Within PBEsol on HSE06 geometries, a Ca dopant on an In site in bixbyite indium(III) oxide (charge +1, spin 1, on the In site with 6 O at a mean 2.18 Å, about Ci symmetry, nucleus: In with 6 O at 2.12 to 2.32 Å, 4.81 Å from the atom with the most spin, mean of 2 alike) (remark: a lower, rearranged state exists) is found to have a quadrupolar coupling constant C_Q of ¹¹⁵In of -89.7 MHz and a site spin magnetisation (Voronoi-cell integration) of 0.002 electrons.

Within r²SCAN on HSE06 geometries, Mg on Zn's site next to interstitial O in InGaZnO4 in P2/m (Ga and Zn ordered in rows, charge +1, spin 1/2, about Cs symmetry, nucleus: In with 5 O at 2.07 to 2.20 Å, 2.59 Å from the atom with the most spin) is found to have a quadrupolar coupling constant C_Q of ¹¹⁵In of 190 MHz and a site spin magnetisation (Voronoi-cell integration) of -0.002 electrons.